Simulation summary

When LiCrSnO4 in Imma is calculated with DFT-HSE06, the magnetization M is 0.0 μ_B/atom.
When EuMo2Ge2N in P4/mmm is calculated with DFT-r2SCAN, the magnetization M is 1.1 μ_B/atom.
When YTa3C4 in Cmmm is calculated with DFT-r2SCAN, the magnetization M is 0.0 μ_B/atom.
We ran DFT-r2SCAN on K3Ca2SbO6 in C2/m and found that its magnetization M is 0.0 μ_B/atom.
When FeCoB2 in Pmn21 is calculated with DFT-r2SCAN, the magnetization M is 0.3 μ_B/atom.
We ran rev-vdW-DF2 on 2H-MoSe2 in P6_3/mmc and found that its magnetization M is 0.0 μ_B/atom.
We ran DFT-r2SCAN on MgCoGa2 in P2_1/c (remark: the magnetic order is undecided) and found that its magnetization M is 0.0 μ_B/atom.
We ran DFT (LDA) on L21 ScAu2Al and found that its magnetization M is 0.0 μ_B/atom.